DFT results

- monoclinic Fe4Pd3Ni(0 1 0) slab (space group C2/m, monoclinic), 4.1 Å thick layer: DFT-PBEsol surface energy γ 2.2 J m-2
- Ru2RhAl3 (space group P-3m1), (10-10) surface, 7.3 Å film: mBEEF (remark: doubtful: it includes the strain energy of another functional's geometry) surface energy γ 2.9 J m-2
- trigonal FeCo3Ni8(10-10) slab (space group P-31m, trigonal), 3.7 Å thick layer: hybrid DFT (HSE06) (remark: doubtful: it includes the strain energy of another functional's geometry) surface energy γ 1.7 J m-2
- hexagonal TlBr(11-20) slab (space group P63/mmc, hexagonal), 11.2 Å thick layer: hybrid DFT (HSE06) surface energy γ 0.1 J m-2
- orthorhombic B5P2AsSb2(0 1 0) slab (space group Imm2, orthorhombic), 3.4 Å thick layer: DFT-PBEsol surface energy γ 0.9 J m-2
- tetragonal Mg2CuAl(1 1 0) slab (space group P4mm, tetragonal), 6.4 Å thick layer: DFT-PBEsol surface energy γ 1.0 J m-2
- tetragonal SrScPd2Al(1 0 0) slab (space group I-4m2, tetragonal), 8.5 Å thick layer: HSE12s+SOC (remark: doubtful: it includes the strain energy of another functional's geometry) surface energy γ 1.0 J m-2
- orthorhombic Pd3Ge(0 1 0) slab (space group Pnma, orthorhombic), 3.9 Å thick layer: DFT (r2SCAN) surface energy γ 1.6 J m-2
- monoclinic Y2Rh2Zn(0 1 0) slab (space group C2/c, monoclinic), 10.6 Å thick layer: MACE-MPA-0 (machine-learned potential) surface energy γ 1.2 J m-2
- orthorhombic La2GaAl5(0 1 0) slab (space group Amm2, orthorhombic), 9.9 Å thick layer: DFT (r2SCAN) surface energy γ 1.2 J m-2
- monoclinic CaLaAgSe3(0 0 1) slab (space group P21/m, monoclinic), 17.9 Å thick layer: DFT-PBEsol surface energy γ 0.4 J m-2
- tetragonal CoSn2(1 0 0) slab (space group I4/mcm, tetragonal), 6.3 Å thick layer: r2SCAN+rVV10 surface energy γ 0.9 J m-2
- tetragonal LaPdNiSb2(1 0 0) slab (space group P4/nmm, tetragonal), 9.1 Å thick layer: DFT-PBEsol surface energy γ 1.0 J m-2
- monoclinic Li2CaBr4(1 1 0) slab (space group C2/m, monoclinic), 4.0 Å thick layer: hybrid DFT (HSE06) surface energy γ 0.2 J m-2
- tetragonal Au5Ag4Ge(1 0 1) slab (space group P4/mmm, tetragonal), 8.6 Å thick layer: r2SCAN+SOC (remark: doubtful: it includes the strain energy of another functional's geometry) surface energy γ 1.0 J m-2
- tetragonal SrNi4In2(1 0 1) slab (space group I4/mcm, tetragonal), 8.3 Å thick layer: DFT (r2SCAN) surface energy γ 1.2 J m-2